DFT results

Within HSE06, a defect pair of a hydrogen interstitial defect and silicon-site phosphorus in 3C-SiC (3C polytype, charge +1, spin 1/2, about C3v symmetry, nucleus: Si with 4 C at 1.86 to 1.92 Å, 2.66 Å from the atom with the most spin, mean of 3 alike) (remark: this charge is never the stable one; the isotropic part lacks core polarization) is found to have a principal ²⁹Si hyperfine value (smallest in size) of -35.7 MHz, a principal ²⁹Si hyperfine value (middle in size) of -36.8 MHz and a principal ²⁹Si hyperfine value (largest in size) of -40.1 MHz.
Within HSE06, a rhodium interstitial defect in beta-Si3N4 (charge +2, spin 1/2, about Ci symmetry, nucleus: Si with 4 N at 1.72 to 1.80 Å, 3.45 Å from the atom with the most spin, mean of 2 alike) (remark: the isotropic part lacks core polarization) is found to have a principal ²⁹Si hyperfine value (smallest in size) of 0.58 MHz, a principal ²⁹Si hyperfine value (middle in size) of 1.45 MHz and a principal ²⁹Si hyperfine value (largest in size) of 1.50 MHz.
A defect pair of a tin substitutional and a platinum substitutional in Si-I (charge -1, spin 1/2, about C1 symmetry, nucleus: Si with 4 Si at 2.36 to 2.37 Å, 3.83 Å from the atom with the most spin, mean of 2 alike) was studied in HSE06 (remark: sensitive to the k-mesh; rough, as it's sensitive to the k-mesh; the isotropic part lacks core polarization), where its principal ²⁹Si hyperfine value (smallest in size) equals -29.9 MHz, its principal ²⁹Si hyperfine value (middle in size) equals -31.2 MHz and its principal ²⁹Si hyperfine value (largest in size) equals -41.5 MHz.